Formula  Space group  Case  Theory  Remark  Result
Sb3Al2N5  I-4m2  -  PET-OMat-S (machine-learned potential)  -  average volume per atom 15.0 Å^3/atom
HfW$_2$C$_3$  P$\bar{3}$m1  -  DFT-r2SCAN  -  ρ$_{calc}$ 14.70 g/cm^3; average nearest-neighbour interatomic distance 2.205 Å; a 3.136 Å; lattice parameter c 7.721 Å; mean W-site bond distance (CN = 6) 2.195 Å
ordered Cd$_{0.75}$Hg$_{0.25}$Te  R3m  [1$\bar{1}$00] axis strained uniaxially by +2.25%  DFT-HSE06  without LO-TO splitting  highest-frequency Γ mode without LO–TO splitting 154 cm⁻¹
BaZnOTe  P3m1  -  DFT-r2SCAN  -  formation energy per atom -1.83 eV/atom
Sr$_3$SSe$_2$  Immm  -  DFT-PBEsol  doubtful  conduction-band effective mass 0.38 m0
Pb6SeSTe4  C2/m  -  PET-MAD-S 1.6 (machine-learned potential)  -  average volume per atom 32.7 Å^3/atom
Mg3ScGaO6  R3m  -  MACE-MPA-0 (machine-learned potential)  -  lowest ω$_{opt}$(Γ) (< 0 if imaginary) 72.93 cm⁻¹
ordered Ti$_{1.5}$Hf$_{0.5}$Cu  P4/mmm  -  DFT-HSE06  -  magnetic moment per atom 0.28 μ_B/atom